Simulation summary

Formula; System; Theory; Result
second transition state in the aqueous cleavage of the Hf-O bond of Hf(OSiH3)2(OH)-OSiH3 (a cluster model of a silicate of Hf) by H2O2 (keeping its O-O bond); "3 further explicit waters, etchant at 1 mol/L, a path on which the metal first binds the new group; at this point: 2 H transfers"; ωB97M-V/SMD//B3LYP-D4; "Hf-O Wiberg bond order (bond to the leaving group) 0.43; intrinsic atomic orbital charge on the central Hf 1.65 e; intrinsic atomic orbital charge on the leaving O -0.93 e"
the first transition state in the aqueous cleavage of the Hf-O bond of Hf(OH)3-OTi(OH)3 (a cluster model of doped or mixed HfO2) by HCl; "3 further explicit waters, etchant at 1 mol/L, its parts already together, a path on which the metal first binds the new group; at this point: Hf-Cl forms"; ωB97M-V/SMD//B3LYP-D4; Hf-O Wiberg bond order (bond to the leaving group) 0.50